Calculated properties

When a free-standing (101) film of 8 cation layers cut from polar orthorhombic (Pca21) HfO2 (polar axis c, at -1.5% biaxial strain, with 1 × (OH⁻ added on the positive face and H⁺ added on the negative face) per 35 Å² cell) is calculated with HSE06 on r2SCAN+rVV10 geometries (remark: not checked against measurements; the bare film is only metastable), the total-energy change per pair of compensating surface charges, relative to the bare film, with H2O consumed (negative if favored) is -3.406 eV. When a free-standing (101) film of 8 cation layers cut from polar orthorhombic (Pca21) ZrO2 (polar axis c, with 3 HCl taken up on each face per 37 Å² cell) is calculated with one-shot HSE06 on r2SCAN+rVV10 orbitals and geometries (remark: not checked against measurements; includes the effect of the field from its faces' net charge; the bare film is only metastable; it may have no barrier to the lower form; only metastable), the total-energy change on adsorption per HCl added to the pristine slab (negative if stabilizing) is -1.299 eV. We ran one-shot HSE06 on r2SCAN+rVV10 orbitals and geometries on an unsupported (001) nanosheet comprising 6 cationic layers of t-Hf0.5Zr0.5O2 (P42/nmc) (indexing cell 3.6 × 3.6 × 5.2 Å, alternate-plane Hf/Zr order, adsorbate per face: 2 O as peroxide per 26 Å²) (remark: not checked against measurements; the bare film is only metastable; it may have no barrier to the lower form; only metastable) and found that its oxygen adsorption energy E_ads per adatom in the peroxo configuration, with respect to the clean film and O2 (exothermic if negative) is 0.522 eV and its ionisation energy minus that of the adsorbate-free film (taken from the bulk valence band edge, mean of both sides) is 1.18 eV.